Simulation summary

Within r2SCAN, Sc2HfIr5B2 (space group P4/mbm) is found to have a L* of 74, an a* coordinate in CIELAB color space of 2, a CIE 1976 b* coordinate of 1 and a CIELAB chroma C* of 2.
Zr4CuP (space group P4/mcc) was studied in r2SCAN, where its ε″ (interband, 0.5 eV) equals 76, its ε″ (interband, 0.75 eV) equals 66, its ε″ (interband, 1 eV) equals 46, its ε″ (interband, 1.25 eV) equals 34, its ε″ (interband, 1.5 eV) equals 27 and its ε″ (interband, 2 eV) equals 23.
Within r2SCAN, Ca2Mg3Pd2 (space group C2/m) is found to have an ω_p of 4.88 eV, a r.m.s. Fermi speed of 6.48 ×10⁵ m/s, a ρ_0λ product of 14.3 ×10⁻¹⁶ Ω m², a lowest plasma frequency ω_p of 4.38 eV, a maximum plasma frequency of 5.17 eV and a best-axis ρλ of 12.8 ×10⁻¹⁶ Ω m².
TaNbO5 (space group Cc) was studied in r2SCAN, where its effective mass of holes at 6° to the ab-plane normal equals 2.4 m_0, its effective mass of holes in the b direction equals 2.6 m_0 and its hole mass 6° off the a-axis equals 4.0 m_0.
NbP2S6 (space group P1) was studied in r2SCAN+rVV10, where its site-averaged Nb spin moment (incl. induced contributions) equals 1 Bohr magnetons.
HoCuGe (space group P63/mmc) was studied in r2SCAN, where its shortest Cu–Ge bond length equals 2.41 Å and its shortest Ho–Cu bond length equals 3.04 Å.
Within HSE06, Ag2PbBiF8 (space group P-1) is found to have a computed energy gap of 0.00 eV.
MnCo5Ga4 (space group P4/mmm) was studied in r2SCAN, where its ω_p equals 3.91 eV, its r.m.s. Fermi speed equals 4.39 ×10⁵ m/s, its ρ_0λ product equals 14.9 ×10⁻¹⁶ Ω m², its lowest plasma frequency ω_p equals 2.29 eV, its maximum plasma frequency equals 4.51 eV and its best-axis ρλ equals 11.3 ×10⁻¹⁶ Ω m².